Computed values

When the reactant complex of the gas-phase abstraction Ir(acac)(cod) + OH → Ir(cyclo[CH2CH2CHCHCH2CHCHCH])(acac) + H2O (doublet; acac: acetylacetonate, cod: 1,5-cyclooctadiene) is calculated with ωB97X-D3(BJ), the r(C–H) of the scissile bond is 1.10 Å, the Mayer bond order of the C–H bond broken in the reaction is 0.93, the distance between the O and H atoms that become bonded in the reaction is 2.68 Å and the bond order (Mayer) of the O–H bond formed on going from reactants to products is 0.00.

When the reactant complex of the gas-phase reaction Ru(C6H6)(chd) + Si(O)(OSiH3)3 → Ru(cyclo[CH2CHCHCHCHCH])(C6H6) + Si(OH)(OSiH3)3 (doublet; second reactant: a molecular model of a non-bridging oxygen, which is an Si-O radical; surface modeled: silica; chd: 1,3-cyclohexadiene) is calculated with ωB97X-D3(BJ), the r(C–H) of the scissile bond is 1.10 Å, the Mayer bond order of the C–H bond broken in the reaction is 0.94, the distance between the O and H atoms that become bonded in the reaction is 3.74 Å and the bond order (Mayer) of the O–H bond formed on going from reactants to products is 0.00.

When the reactant complex of the gas-phase reaction HN(CH3)2 + Si(O)(OSiH3)3 → CH3NHCH2 + Si(OH)(OSiH3)3 (doublet; second reactant: a molecular model of a non-bridging oxygen, which is an Si-O radical; surface modeled: silica) is calculated with ωB97X-D3(BJ), the r(C–H) of the scissile bond is 1.10 Å, the Mayer bond order of the C–H bond broken in the reaction is 0.96, the distance between the O and H atoms that become bonded in the reaction is 2.73 Å and the bond order (Mayer) of the O–H bond formed on going from reactants to products is 0.00.

We ran PBE0-D3(BJ) on gaseous CH3CH(CH3)CHC(CH3)CH3 and found that its r(C–H) is 1.09 Å, its nearest-neighbour C–C distance is 1.330 Å and its longest C–C bond distance is 1.53 Å.

When the reactant complex of the gas-phase abstraction Ru(cymene)(tmm) + OH → Ru(cyclo[C(CH(CH2)(CH3))CHCHC(CH3)CHCH])(tmm) + H2O (doublet; cymene: p-cymene, tmm: trimethylenemethane) is calculated with ωB97X-D3(BJ), the r(C–H) of the scissile bond is 1.10 Å, the Mayer bond order of the C–H bond broken in the reaction is 0.96, the distance between the O and H atoms that become bonded in the reaction is 2.84 Å and the bond order (Mayer) of the O–H bond formed on going from reactants to products is 0.00.

We ran ωB97X-D3(BJ) on the transition state of the gas-phase abstraction B(CH3)3 + H → B(CH2)(CH3)2 + H2 (doublet path) and found that its breaking C–H bond length is 1.31 Å, its Mayer bond order of the breaking C–H bond is 0.52, its H···H distance (forming bond) is 0.99 Å and its forming H···H Mayer bond order is 0.41.

We ran ωB97X-D3(BJ) on the reactant-complex minimum on the gas-phase potential energy surface for CH3CH2SH + Si(O)(OSiH3)3 → CH3CHSH + Si(OH)(OSiH3)3 (doublet; second reactant: a molecular model of a non-bridging oxygen, which is an Si-O radical; surface modeled: silica) and found that its r(C–H) of the scissile bond is 1.10 Å, its Mayer bond order of the C–H bond broken in the reaction is 0.94, its distance between the O and H atoms that become bonded in the reaction is 2.52 Å and its bond order (Mayer) of the O–H bond formed on going from reactants to products is 0.00.

We ran ωB97X-D3(BJ) on gaseous CH2I (name: iodomethyl radical) and found that its carbon–hydrogen distance (centre to ligand) is 1.079 Å, its distance between C and I is 2.025 Å, its H–C–H interatomic angle is 123 deg and its angle subtended at C by H and I is 119 deg.

We ran ωB97X-D3(BJ) on the transition state of the gas-phase abstraction Ir(EtCp)(chd) + H → Ir(cyclo[C(CHCH3)CHCHCHCH])(chd) + H2 (doublet path; chd: 1,3-cyclohexadiene) and found that its breaking C–H bond length is 1.29 Å, its Mayer bond order of the breaking C–H bond is 0.54, its H···H distance (forming bond) is 0.99 Å and its forming H···H Mayer bond order is 0.44.